crystal, space group, case, method, remark, result
1T-hafnium disulfide, -, "-3% biaxial strain in the (0001) plane, other dimensions held", PBE+D3(BJ), -, total energy per atom referenced to zero strain 24.12 meV atom⁻¹; mean biaxial stress (tension positive) -5.878 GPa
Zn3NiBr8, -, isolated sheet, GGA-PBEsol, -, IP 6.28 eV
InGaNAs, "P3m1, No. 156", -, PET-MAD-S 1.6+D3(BJ) (machine-learned potential), -, polycrystalline shear modulus in the Voigt-Reuss-Hill approximation 40.14 GPa; Hill Young's modulus E_H 105.3 GPa; elastic tensor component C11 143.6 GPa; elastic tensor component C12 61.84 GPa; elastic tensor component C13 64.51 GPa; elastic tensor component C33 175.9 GPa
In3GaSe3S, -, "sheet, +0.75% biaxial strain in its plane", r²SCAN, doubtful, E_vac − E_CBM 4.46 eV